DFT results

Ti2ReB2 (titanium rhenium boride) in P4/mbm was studied in r2SCAN, where its ΔH_f equals -0.90 eV atom⁻¹.

Sr3GeO5 in I4cm was studied in HSE06, where its ΔH_f equals -2.58 eV atom⁻¹.

Within r2SCAN+rVV10, Sr2LaBeO5 in Pnma is found to have a ΔH_f of -3.07 eV atom⁻¹.

Within r2SCAN, Y2CS in R-3m is found to have a ΔH_f of -1.54 eV atom⁻¹.

InGa4Sb5 in Imm2 was studied in r2SCAN+rVV10, where its ΔH_f equals -0.20 eV atom⁻¹.

NaMn3S6 in P-3m1 was studied in r2SCAN, where its ΔH_f equals -0.88 eV atom⁻¹.

K3SiTe3 in C2/m was studied in r2SCAN+rVV10, where its ΔH_f equals -0.97 eV atom⁻¹.

Within r2SCAN, NiAs-type TiAs is found to have a ΔH_f of -1.05 eV atom⁻¹.

Within r2SCAN+rVV10, In2SnSe4 (indium tin selenide) in C2/m is found to have a ΔH_f of -0.58 eV atom⁻¹.

monoclinic double perovskite Lu2NiMnO6 was studied in r2SCAN+U, where its ΔH_f equals -2.84 eV atom⁻¹.

MgMnF6 in R-3 was studied in r2SCAN+rVV10, where its ΔH_f equals -3.16 eV atom⁻¹.

Y3ZnN (yttrium zinc nitride) in Pnma was studied in r2SCAN, where its ΔH_f equals -0.98 eV atom⁻¹.

Y2Ge3 (yttrium germanide) in Immm was studied in r2SCAN, where its ΔH_f equals -0.80 eV atom⁻¹.

Within r2SCAN, Ti3AlO in Cmcm is found to have a ΔH_f of -1.33 eV atom⁻¹.

NdRh3B2 (neodymium rhodium boride) in P6/mmm was studied in r2SCAN, where its ΔH_f equals -0.73 eV atom⁻¹.

Within r2SCAN+U, CaCr2O(PO4)2 in Pnma is found to have a ΔH_f of -2.71 eV atom⁻¹.